formula  symmetry  system  method  remark  result
rutile (O2Ti)  -  Ga substituting for Ti (Ga(Ti)), charge 0, spin 1/2, about C1 symmetry, nucleus: Ti with 6 O at 1.84 to 2.14 Å, 2.14 Å from the atom with the most spin  r2SCAN on HSE06 geometries  -  quadrupole coupling eQVzz/h of ⁴⁷Ti -13.8 MHz; net spin on the atom (in its Voronoi cell) -0.024 electrons
cubic In2O3  -  Ti–vacancy complex (Ti(In)–v(In)), charge -1, spin 1/2, on the In site with 6 O at a mean 2.18 Å and the In site with 6 O at a mean 2.19 Å, about C1 symmetry, nucleus: Ti with 6 O at 1.82 to 2.22 Å, part of the defect, 5.28 Å from the atom with the most spin  HSE06  not checked against measurements; this charge is never the stable one  quadrupole coupling eQVzz/h of ⁴⁷Ti -30.5 MHz; field-gradient asymmetry η 0.77
antiferrodistortive O3SrTi  -  oxygen–titanium divacancy (v(O)–v(Ti)), charge -1, spin 1/2, on the O site with 4 Sr and 2 Ti at a mean 2.49 Å, about C1 symmetry, nucleus: Ti with 6 O at 1.84 to 2.03 Å, 2.0 Å from the atom with the most spin  r2SCAN on HSE06 geometries  this charge is never the stable one; some of the distortion may be the host's own  quadrupole coupling eQVzz/h of ⁴⁷Ti -18.2 MHz; net spin on the atom (in its Voronoi cell) -0.034 electrons
ordered Hf0.5Zr0.5O2  Pc  Ti substituting for Hf (Ti(Hf)), polar orthorhombic phase, Hf and Zr in alternate (001) planes, charge -2, spin 1, about C1 symmetry, nucleus: Ti with 7 O at 2.15 to 2.41 Å, part of the defect and with the most spin  PBEsol on HSE06 geometries  not checked against measurements  quadrupole coupling eQVzz/h of ⁴⁷Ti -23.6 MHz